First-principles data

Formula, Space group, System, Functional, Result
beta-GeSe2, P21/c, interstitial H, the study of a defect in DD-RSH-CAM (with r²SCAN+rVV10's lattice and size correction), "defect acceptor level above the VBM (DD-RSH-CAM) 2.10 eV; deepest defect level from the nearest band edge (DD-RSH-CAM) 1.15 eV; interstitial H donor level below the CBM (DD-RSH-CAM) 1.15 eV; ΔE_form(H_i, q = +1, EF = E_VBM) from DD-RSH-CAM with a H2(g) reservoir -0.19 eV"
Tl2BaO2, R-3m, interstitial hydrogen (H_i), the study of a defect in DD-RSH-CAM (with r²SCAN+rVV10's lattice and size correction), "defect acceptor level above the VBM (DD-RSH-CAM) 2.43 eV; deepest defect level from the nearest band edge (DD-RSH-CAM) 0.34 eV; interstitial H donor level below the CBM (DD-RSH-CAM) 0.34 eV; ΔE_form(H_i, q = +1, EF = E_VBM) from DD-RSH-CAM with a H2(g) reservoir -1.84 eV"
Ca4Bi2O, I4/mmm, interstitial sulfur (S_i), the study of a defect in DD-RSH-CAM (with r²SCAN+rVV10's lattice and size correction), defect acceptor level above the VBM (DD-RSH-CAM) 1.26 eV; deepest defect level from the nearest band edge (DD-RSH-CAM) 0.28 eV
Cd3BeTe4, P-43m, interstitial O, the study of a defect in DD-RSH-CAM (with r²SCAN+rVV10's lattice and size correction), defect acceptor level above the VBM (DD-RSH-CAM) 1.51 eV; deepest defect level from the nearest band edge (DD-RSH-CAM) 0.90 eV
MgHgSeS, R3m, interstitial oxygen (O_i), the study of a defect in DD-RSH-CAM (with r²SCAN+rVV10's lattice and size correction), defect acceptor level above the VBM (DD-RSH-CAM) 1.41 eV; deepest defect level from the nearest band edge (DD-RSH-CAM) 0.31 eV
Y4Al4O11, P1, copper at the aluminum position (Cu_Al), the study of a defect in DD-RSH-CAM (with r²SCAN's lattice and size correction), defect acceptor level above the VBM (DD-RSH-CAM) 0.24 eV; deepest defect level from the nearest band edge (DD-RSH-CAM) 1.26 eV
C4O2S4, P2_1/c, sulfur self-interstitial (S_i), the study of a defect in DD-RSH-CAM (with r²SCAN+rVV10's lattice and size correction), defect acceptor level above the VBM (DD-RSH-CAM) 3.36 eV; deepest defect level from the nearest band edge (DD-RSH-CAM) 1.44 eV
Ba6ZrO8, Fm-3m, oxygen self-interstitial (O_i), the study of a defect in DD-RSH-CAM (with r²SCAN's lattice and size correction), defect acceptor level above the VBM (DD-RSH-CAM) 3.39 eV; deepest defect level from the nearest band edge (DD-RSH-CAM) 1.91 eV
Ag2BeSnSe4, I-42m, beryllium-site vacancy (V_Be), the study of a defect in DD-RSH-CAM (with r²SCAN+rVV10's lattice and size correction), defect acceptor level above the VBM (DD-RSH-CAM) 0.21 eV; deepest defect level from the nearest band edge (DD-RSH-CAM) 0.37 eV
Ag2HgSnTe3S, Cm, Ag on Sn's site, the study of a defect in DD-RSH-CAM (with r²SCAN+rVV10's lattice and size correction), defect acceptor level above the VBM (DD-RSH-CAM) 0.19 eV; deepest defect level from the nearest band edge (DD-RSH-CAM) 0.19 eV
orthorhombic SiP2, Pbam, interstitial H, the study of a defect in DD-RSH-CAM (with r²SCAN+rVV10's lattice and size correction), "defect acceptor level above the VBM (DD-RSH-CAM) 1.47 eV; deepest defect level from the nearest band edge (DD-RSH-CAM) 0.49 eV; interstitial H donor level below the CBM (DD-RSH-CAM) 0.49 eV; ΔE_form(H_i, q = +1, EF = E_VBM) from DD-RSH-CAM with a H2(g) reservoir 0.11 eV"
Sn3F8, P2_1/c, interstitial iron (Fe_i), the study of a defect in DD-RSH-CAM (in r²SCAN+rVV10's lattice), defect acceptor level above the VBM (DD-RSH-CAM) 3.76 eV
K2NiF4-type Ba2ZrO4, -, oxygen on the barium site (O_Ba), the study of a defect in DD-RSH-CAM (with r²SCAN's lattice and size correction), defect acceptor level above the VBM (DD-RSH-CAM) 0.95 eV; deepest defect level from the nearest band edge (DD-RSH-CAM) 2.58 eV